First-principles data

Crystal, Case, Method, Remark, Initial-state Zn 1s binding energy relative to the average for zinc in the defect-free film [eV], "Zn 1s binding energy shift without final-state effects, relative to the same atom in the absence of the defect [eV]"
amorphous In-Zn oxide (In:Zn = 1:2), "Zn atom (bonded to 4 O; 2.97 Å from the defect) at interstitial H (charge +1; as a hydroxyl; nearest metals Zn at 2.5 Å, Zn at 2.6 Å, Zn at 2.6 Å, Zn at 2.7 Å and Zn at 2.9 Å)", r²SCAN, "not checked against measurements; a learned potential made the glass; without the cell's charged background, about 0.2 eV higher per unit of positive charge; with the core hole its sign may differ", -0.01, 0.01
amorphous Ga-Zn oxide (Ga:Zn = 1:5), "Zn atom (neighbours O at 1.90, 1.92, 1.92 and 2.03 Å; nearest metal Zn at 2.88 Å; 2.3 Å from the defect) at interstitial H (charge +1; as a hydroxyl; nearest metals Zn at 2.3 Å, Zn at 2.3 Å, Zn at 2.4 Å, Zn at 2.6 Å and Zn at 2.9 Å)", r²SCAN, "not checked against measurements; a learned potential made the glass; without the cell's charged background, about 0.2 eV higher per unit of positive charge; with the core hole its sign may differ", -0.16, 0.40